Simulation summary

HSEsol run on KTlS2 (potassium thallium sulfide) (I-4m2, No. 119) finished: enthalpy of formation = -0.7 eV atom⁻¹
r²SCAN+U run on Sr2FeO4 (strontium iron oxide) (Cmce, No. 64) finished: volumetric mass density = 5.29 g/cm^3
DFT (r2SCAN) run on NaLi2BN2 (I4/mmm, No. 139) finished: volumetric mass density = 2.01 g/cm^3, decomposition energy ΔEd (compound minus competing phases) = 9 meV/atom, crystal binding energy relative to isolated atoms = 4.20 eV atom⁻¹
DFT (r2SCAN) run on Li3CrH3O (Immm, No. 71) finished: largest local moment = 2.23 μ_B, Js = 0.00 T, abs(P(EF)) = 0.0 %, min(E_non-FM) − EFM = -130 meV per magnetic atom
DFT (PBE) run on RbCdBr3 (Pnma) finished: magnetization M = 0.0 μB/atom
hybrid DFT (HSE06) run on KB3F9(BF4) (R3, No. 146) finished: computed band gap Eg = 9.5 eV
vdW-DF2 run on PH4Cl (F-43m, No. 216) finished: cell volume per atom = 17 A^3/atom
r²SCAN+rVV10 run on Rb-Na-Au-Bi compound Rb2NaAu3Bi2 (C2/m, No. 12) finished: cell volume per atom = 30 A^3/atom